Task: estimate the OFR2 result for the (110) surface of Nb2Ni2GeSi (Pmc21) (9.8 Å film) (remark: doubtful: it includes the strain energy of another functional's geometry).
Answer: E_surf 2.6 J m⁻²

Task: estimate the optB88-vdW result for the (11-20) surface of MgLaPdAg (R3m) (9.3 Å film) (remark: doubtful: it includes the strain energy of another functional's geometry).
Answer: E_surf 1.0 J m⁻²

Q: What does r²SCAN give for the (110) surface of Nb2WMo (P4/mmm) (4.5 Å film)?
A: The E_surf is 2.9 J m⁻².

Task: estimate the MS0 result for the (100) surface of PtPd4Bi (C2/m) (9.3 Å film) (remark: doubtful: it includes the strain energy of another functional's geometry).
Answer: E_surf 1.1 J m⁻²

Task: estimate the HSE result for a (100) slab of CoFeNi2Pt4 (I4/mmm) (film thickness 9.5 Å) (remark: doubtful: it includes the strain energy of another functional's geometry).
Answer: E_surf 1.9 J m⁻²

Task: estimate the GGA-PBEsol result for the (010) surface of Ca3Zn2As4 (C2/m) (4.1 Å film).
Answer: E_surf 0.8 J m⁻²

Task: estimate the GGA-PBEsol result for a (100) slab of PtZn3 (I4/mmm) (film thickness 5.6 Å).
Answer: E_surf 1.5 J m⁻²

Q: What does mBEEF give for a (10-10) slab of Ag6CaLa2 (P6/mmm) (film thickness 21.4 Å) (remark: doubtful: it includes the strain energy of another functional's geometry)?
A: The E_surf is 0.8 J m⁻².